{"formula": "ZrTaSnS6", "sg": "P3m1", "xc": "rVV10", "lowest optical phonon frequency at Γ (imaginary shown as negative) [1/cm]": 23.36}
{"formula": "Sc₃ZrCu₂", "sg": "P4/mmm, #123", "case": "+2.4% (001) biaxial strain, out-of-plane dimension fixed", "xc": "PET-OMat-S (machine-learned potential)", "lowest optical phonon frequency at Γ (imaginary shown as negative) [1/cm]": 85.83}
{"formula": "CoFeB₂", "sg": "Amm2, #38", "xc": "r²SCAN", "lowest optical phonon frequency at Γ (imaginary shown as negative) [1/cm]": 218.7}
{"formula": "PdAuAgIn", "sg": "I4̄m2, #119", "case": "(100) plane strained biaxially by -1.2%", "xc": "GGA-PBEsol", "lowest optical phonon frequency at Γ (imaginary shown as negative) [1/cm]": 93.61}